DFT results

Calculations on the NaTa2N3(0001) surface (No. 164) with learned potential, on a structure that it relaxed and DFT didn't yield an oxygen adsorption energy predicted by a machine-learning interatomic potential on a structure optimised by the potential rather than by DFT of 1.93 eV.
Calculations on the (101) surface of Ti4PdZnGa10 (P4/mmm) with RPBE yield an adsorption energy of intact H2 (RPBE) of -0.23 eV.
Calculations on Ge2WO2F6 (No. 7) with hybrid DFT (HSE06) yield a theoretical smallest valence-to-conduction band separation at the same k-point of 4.22 eV and a theoretical band gap in the presence of spin-orbit coupling of 4.17 eV.
With r2SCAN+rVV10, we obtain for SrY3Si4 (No. 2) an atomic volume of 22.8 Å^3/atom.